crystal	symmetry	functional	atomic volume [Å³/atom]
YOI	R$\bar{3}$m	DFT-LDA	22.2